{"compound": "HfCuSiAs", "space_group": "P4/nmm", "method": "DFT-LDA", "density of states within about 0.2 eV of the Fermi level [states/eV per atom]": 0.175}
{"compound": "Ag2Nb5", "space_group": "I4/mmm", "system": "(110) biaxial strain, ε = -2.4%", "method": "r2SCAN meta-GGA", "density of states within about 0.2 eV of the Fermi level [states/eV per atom]": 0.807, "energy relative to the unstrained cell [meV/atom]": 16.66, "mean in-plane stress, positive in tension [GPa]": -6.486}
{"compound": "As2Ga2S3Te3", "space_group": "R3m", "system": "(0001) biaxial strain, ε = +1%", "method": "DFT-LDA", "remark": "doubtful: the average over energy may be far from the value at the Fermi level itself, and can even change the other way", "density of states within about 0.2 eV of the Fermi level [states/eV per atom]": 0.134}
{"compound": "Rh2Ta", "space_group": "Immm", "method": "r2SCAN meta-GGA", "density of states within about 0.2 eV of the Fermi level [states/eV per atom]": 1.001, "mean Fermi velocity [10⁵ m/s]": 3.264}
{"compound": "Na3N", "space_group": "Pm-3m", "method": "WC", "density of states within about 0.2 eV of the Fermi level [states/eV per atom]": 0.706, "mean Fermi velocity [10⁵ m/s]": 1.260, "shear modulus (Hill average) [GPa]": 12.72, "Young's modulus (Hill average) [GPa]": 32.58, "elastic constant C11 [GPa]": 61.21, "elastic constant C12 [GPa]": 6.53}
{"compound": "Ni2PdRhGe2", "space_group": "P4mm", "system": "uniaxial ε_[100] = +1.5%, ε⊥ = 0", "method": "DFT (PBEsol)", "density of states within about 0.2 eV of the Fermi level [states/eV per atom]": 0.406, "energy relative to the unstrained cell [meV/atom]": 2.055, "uniaxial stress, positive in tension [GPa]": 3.538}
{"compound": "InRu4Nb3", "space_group": "R-3m", "system": "+1.5% biaxial strain parallel to (0001), zero out-of-plane strain", "method": "DFT (PBEsol)", "density of states within about 0.2 eV of the Fermi level [states/eV per atom]": 1.096, "energy relative to the unstrained cell [meV/atom]": 11.37, "mean in-plane stress, positive in tension [GPa]": 7.243}
{"compound": "PdIr3Ce2Si4", "space_group": "P-4m2", "system": "at a pressure of 5 GPa", "method": "HSE12", "density of states within about 0.2 eV of the Fermi level [states/eV per atom]": 0.371, "spin polarisation near the Fermi level [%]": 6.16, "largest spin moment on one atom [μB]": 0.953}
{"compound": "NiPt2Ir3", "space_group": "C2/m", "method": "HSE06 hybrid DFT", "density of states within about 0.2 eV of the Fermi level [states/eV per atom]": 0.755}
{"compound": "Bi2Te3-type In2Te3", "space_group": "R-3m", "system": "+0.75% uniaxial strain along [11-20]", "method": "HSE06+D3(BJ)", "density of states within about 0.2 eV of the Fermi level [states/eV per atom]": 0.169, "energy relative to the unstrained cell [meV/atom]": 0.337, "uniaxial stress, positive in tension [GPa]": 0.481}
{"compound": "AuLaZn2Te4", "space_group": "P2/m", "method": "DFT (PBEsol)", "remark": "doubtful: the cell's symmetry or starting geometry may have kept it from a lower structure", "density of states within about 0.2 eV of the Fermi level [states/eV per atom]": 0.294}
{"compound": "MnHfSe4", "space_group": "C2/m", "method": "r2SCAN meta-GGA", "density of states within about 0.2 eV of the Fermi level [states/eV per atom]": 0.223, "spin polarisation near the Fermi level [%]": 65.77, "largest spin moment on one atom [μB]": 3.454}
{"compound": "Re2MoTe6", "space_group": "C2/m", "method": "DFT-LDA", "density of states within about 0.2 eV of the Fermi level [states/eV per atom]": 0.622}
{"compound": "Al2AgCo", "space_group": "Fm-3m", "system": "at a pressure of 10 GPa", "method": "r2SCAN meta-GGA", "density of states within about 0.2 eV of the Fermi level [states/eV per atom]": 0.527, "mean Fermi velocity [10⁵ m/s]": 5.576}
{"compound": "IrOsLa2Si4", "space_group": "Amm2", "method": "OFR2", "density of states within about 0.2 eV of the Fermi level [states/eV per atom]": 0.433}
{"compound": "Fe3CrSe4", "space_group": "P-43m", "method": "DFT (PBEsol)", "remark": "doubtful", "density of states within about 0.2 eV of the Fermi level [states/eV per atom]": 1.053, "spin polarisation near the Fermi level [%]": -69.69, "largest spin moment on one atom [μB]": 2.562}